First-principles data

compound & case & method & remark & result \\
\hline
a-Y2Si2O7 & reaction Y-O + HF → Y-F + H-O of one molecule with one Y-O bond, at one 2.41 Å bond picked for a low transition state, with the attacked Y bonded to 8 O, and the leaving O to 1 Si and 3 Y at angles of 96°, 101° and 151° to the bond, before the molecule comes & r²SCAN+rVV10 & a learned potential made the glass & q_Bader(attacked Y) 2.32 e; atoms-in-molecules (AIM) net charge of the leaving oxygen -1.57 e \\
Si-H bond breaking in SiF3-H (etch species: OH⁻, solvent: water) & 3 additional explicit water molecules, 1 M etchant, associative mechanism & ωB97M-V/SMD//B3LYP-D4 & this method missed its lab check; the change with temperature is unreliable & maximum Gibbs energy rise from the reactants or any minimum to a later transition state at 80 °C 100.1 kJ mol⁻¹; decadic logarithm of the Eyring–Polanyi rate per bond in s⁻¹ at 80 °C with etchant at 1 mol dm⁻³ -1.9 \\
gaseous Ru(Me-amd)2(CO)2⁺ & cation of: dicarbonylbis(N,N'-dimethylacetamidinato)ruthenium & ωB97M-V//ωB97X-D3(BJ) & - & ground state multiplicity M 2 \\
amorphous SiO2 surface with an OH density of 4.1 nm⁻² & reaction O-H* + HfCp2Me2 → O-Hf(C5H5)2Me* + CH4 (HfCp2Me2 = bis(cyclopentadienyl)dimethylhafnium) at a full inhibitor layer of butylphosphonic acid (bound by BuPO3H2 + OH* → PC4H10O3* + H2O; 3.4 per nm²), less one molecule per cell,, supercell area 1.45 nm², p_gas = 10 Pa & transition-state theory on HSE06-D3(BJ)//r²SCAN+rVV10 & not checked against measurements; a higher saddle may lie on the way; one patch of a glass that a learned potential made; the slab has a lower form; with estimated vibrations & lg(k/s⁻¹) for the reaction starting from the adsorbed state, 250 °C 1.6 \\
HfO2 (tetragonal, P42/nmc) with [Al] = 6.25% of cation sites, compensating [V_O] = 1.56% of O sites and the dopants filling consecutive cation planes normal to the FE-phase b axis one by one & unstrained Hf30Al2O63 supercell & r²SCAN+rVV10 & not checked against measurements & shortest cell edge in the pseudocubic setting 5.043 Å; median of the three pseudocubic lattice parameters 5.051 Å; longest cell edge in the pseudocubic setting 5.156 Å \\
intermediate IM2 in the Si-Ge bond-breaking reaction of NH2O⁻(aq) with the SiGe model cluster Si(GeH3)(OH)2-GeH3 & 3 further explicit waters, etchant at 1 mol/L, associative path; at this point: with the bond broken and a new group on the center & B3LYP-D4/C-PCM & - & r(Si–Ge_leaving) 4.361 Å \\
two-atom system of uncharged Ne and K in free space & lowest-energy electronic solution found & scalar-relativistic r²SCAN & - & energy separation of the two lowest-lying electronic configurations found at an internuclear distance of 0.125 Å 0.56 eV; energy separation of the two lowest-lying electronic configurations found at an internuclear distance of 0.15 Å 0.92 eV; energy separation of the two lowest-lying electronic configurations found at an internuclear distance of 0.2 Å 0.84 eV; energy separation of the two lowest-lying electronic configurations found at an internuclear distance of 0.25 Å 0.66 eV; energy separation of the two lowest-lying electronic configurations found at an internuclear distance of 0.35 Å 0.33 eV; energy separation of the two lowest-lying electronic configurations found at an internuclear distance of 0.5 Å 0.63 eV \\
gaseous Si(CF3)2 & name: bis(trifluoromethyl)silicon & PBE0-D3(BJ)//ωB97X-D3(BJ) & not checked against measurements & vertical IE 10.26 eV; IE_ad (rearranged cation structure) 7.63 eV; electron affinity (vertical) 2.16 eV; anion vertical electron detachment energy (VEDE) 2.68 eV \\
BHOC(CH3)(CHC(CH3)(O))(a) → BOC(CH3)(CHC(CH3)(O))(a) + H(a) on nickel(111) & - & optB88-vdW//rev-vdW-DF2 & not checked against measurements & ΔE of reaction with adsorbates at infinite separation -0.11 eV \\
bare TiN(100) slab & inhibitor layer of butylamine (bound by BuNH2 → C4H10N* + ½ H2), surface cell area 1.78 nm² & rev-vdW-DF2//r²SCAN+rVV10 & r2SCAN+rVV10 missed its lab check on layers' densities and losses; its electronic state is in doubt & ΔE_rxn per added molecule, 5.6 → 6.2 nm⁻² 0.26 eV \\
(112) slab of tetragonal MoSi2 with one Ir atom substituted at the Mo site 3.1 Å below its Si-terminated surface & - & BEEF-vdW on rescaled rev-vdW-DF2 geometries & the same calculation in rev-vdW-DF2 missed its lab check on pure metals & Ir_Mo defect formation energy with chemical potentials from solid Ir and solid Mo 0.24 eV; E_seg (vs. equivalent site 5.0 Å deep, negative when this site is preferred) -0.22 eV \\
clean C54-TiSi2(001) surface & reaction MoCl5 → MoCl4* + Cl* at a full inhibitor layer of acetylacetone (enol) (bound by Hacac → C5H7O2* + H*; 2.6 per nm²), less one molecule per cell,, supercell area 1.57 nm², p_gas = 10 Pa & transition-state theory on optB88-vdW//r²SCAN+rVV10 & not checked against measurements; from a constrained structure, not a true saddle; other bonds change too; the inhibitors move aside, over an unknown barrier; the product can fall back, so it assumes a further step that takes 1 s; the slab has a lower form; with estimated vibrations & log10 of the net rate per site in s⁻¹ at 250 °C, ignoring competing reactions 4.0; log10 of the net rate per site in s⁻¹ at 400 °C, ignoring competing reactions 3.7; log10 of the net rate per site in s⁻¹ at 550 °C, ignoring competing reactions 3.4 \\
two-atom system of uncharged He and Ti in free space & lowest-energy spin-unrestricted solution found & scalar-relativistic ωB97M-V & unlike r2SCAN's & N↑ − N↓ at 2.4 Å separation 2 \\
first intermediate in the aqueous cleavage of the Si-O bond of SiF3-OB(OH)2 (a cluster model of borosilicate glass) by F⁻ & 3 further explicit waters, etchant at 1 mol/L, associative path; at this point: adduct & B3LYP-D4/C-PCM & - & r(Si–O_leaving) 1.642 Å \\
hydrolytic Si–Si cleavage by solvent water at a Si(OH)F-Si edge position of the H-passivated Si10 cage mimicking Si(100) & pure water, 3 explicit water molecules added, direct reaction, no adduct formed & LC-ωPBE-D3(BJ)/SMD//B3LYP-D4 & this method missed its lab check & maximum Gibbs energy rise from the reactants or any minimum to a later transition state at 25 °C 89.3 kJ mol⁻¹; log10 of the per-bond transition state theory rate in s⁻¹ at 25 °C in pure H2O -2.8 \\
clean mixed-dimer InP(001)-(2×4) surface & reaction Si2H6(g) → SiH3* + SiH3* (dissociative adsorption; SiH3 goes to the P atom and SiH3 to the In atom) at the two atoms of one dimer (bare In and bare P), 2.77 nm² supercell & transition-state theory on rev-vdW-DF2//r²SCAN+rVV10 & r2SCAN+rVV10 missed its lab check on barriers & base-10 logarithm of the per-site rate (s⁻¹, per free site) of barrier crossing from the gas at 1 Torr and 400 °C -3.5; base-10 logarithm of the per-site rate (s⁻¹, per free site) of barrier crossing from the gas at 1 Torr and 550 °C -2.5; base-10 logarithm of the per-site rate (s⁻¹, per free site) of barrier crossing from the gas at 1 Torr and 700 °C -1.7; log10 of the surface reaction rate constant in s⁻¹, starting from the adsorbed state, at 400 °C 5.3; log10 of the surface reaction rate constant in s⁻¹, starting from the adsorbed state, at 550 °C 6.5 \\
IrF6(ads) on IrSi(011) (b < a < c setting) with outermost Si layer & - & RPBE//rev-vdW-DF2 & the same calculation in rev-vdW-DF2 missed its lab check & adsorption energy E_ads (negative = bound) -3.42 eV; E_f [reference phases: Ir(s), HF(g), H2(g)] 2.54 eV \\
amorphous In-Zn oxide (In:Zn = 1:3) & Zn atom (with a share of the trapped electrons; neighbours O at 1.99, 2.04 and 2.05 Å; nearest metal Zn at 2.37 Å; 2.03 Å from the defect) at interstitial H (charge -1; as a hydroxyl; nearest metals Zn at 2.0 Å, Zn at 2.2 Å, Zn at 2.6 Å, In at 2.6 Å and Zn at 2.7 Å) & DFT (r2SCAN) & a learned potential made the glass; it may ionize in a larger cell; metals trap two of the electrons, and in HSE06 such forms are almost never as stable as charge +1 & increase in s-electron count within the atomic sphere relative to the same atom without the defect 0.10 \\
NiAl(110)/3C-SiC(111) CSL heterointerface (Si-terminated SiC) with interstitial B & solute coverage 1 atom per 1.16 nm², 10:14 coincidence cell, 10.9° rotation, SiC strained 1.4% and -0.6% & DFT (r2SCAN) & this method missed its lab check; an idealized interface, with no sites tried inside the SiC; a lower, rearranged form isn't counted & Rice-Wang change in work of separation per solute atom, solute on the NiAl fracture surface (negative if embrittling) 0.56 eV; areal change in work of separation caused by the solute (negative if embrittling), solute on the NiAl fracture surface 0.08 J m-2 \\
hydrogenated amorphous silicon carbonitride (SiCN:H) with 39% H (modelled as Si36N22C28H54) & reaction Si-CH3 + H2 → Si-H + CH4 of one molecule with one Si-CH3 bond, at one 1.85 Å bond picked for a low product, with the attacked Si bonded to 2 N and 2 C, and the leaving C to 3 H and 1 Si at angles of 108°, 110° and 114° to the bond, with the molecule beside it, before it reacts & r²SCAN+rVV10 & the glass is a bond-switching model & r(Si_attacked–C_leaving) 1.85 Å; Si(attacked)–H(attacking, from the molecule) distance 5.66 Å; distance of the transferred hydrogen from the incoming molecule's attacking hydrogen 0.74 Å; d(C_leaving–H_transferred) 4.24 Å \\
two-atom system of uncharged Hg and Bi in free space & lowest state found, positive when the dipole vector (− to +) points toward Bi & scalar-relativistic r²SCAN & - & μ at 1 Å separation -0.64 D; μ at 1.1 Å separation 0.96 D; μ at 1.2 Å separation 0.73 D; μ at 1.3 Å separation 0.34 D; μ at 1.4 Å separation 0.13 D; μ at 1.5 Å separation -0.20 D \\
OH⁻-mediated Ge–Si bond scission in the SiGe model cluster Ge(OH)3-SiH3 in water & 3 additional explicit water molecules, 1 M etchant, associative mechanism & ωB97M-V/C-PCM//B3LYP-D4 & this method missed its lab check; ωB97M-V's barriers for Ge and SiGe are far above those from measured etch rates & maximum Gibbs energy rise from the reactants or any minimum to a later transition state at 25 °C 70.6 kJ mol⁻¹; decadic logarithm of the Eyring–Polanyi rate per bond in s⁻¹ at 25 °C with etchant at 1 mol dm⁻³ 0.4 \\
the aqueous cleavage of the Si-N bond of Si(NH2)2(OH)-NHSiH3 (a cluster model of silicon nitride) by HF with H3PO4 & 3 further explicit waters, etchant at 1 mol/L, its parts already together, associative path & ωB97M-V/C-PCM//B3LYP-D4 & this method missed its lab check & complexation free energy at 25 °C (reactant complex minus separated reactants) 24.1 kJ mol⁻¹; free energy of intermediate 1 (adduct) at 25 °C with respect to the separated reactants -68.7 kJ mol⁻¹; Gibbs free energy of TS2 (Si–O bond formation) relative to the separated reactants at 25 °C -39.6 kJ mol⁻¹; ΔG(IM2) relative to isolated reactants (adduct, T = 25 °C) -55.8 kJ mol⁻¹; ΔG(INT3, adduct) vs. separated reactants at 25 °C -94.0 kJ mol⁻¹; ΔG(isolated reactants → Si–N cleavage TS4) at 25 °C -72.2 kJ mol⁻¹ \\
rock-salt AlN doped with 66.7 at.% Ga (cation basis) & cell and ions relaxed to zero stress, single Ga32Al16N48 SQS cell & DFT (r2SCAN) & - & a-axis lattice parameter 4.162 Å \\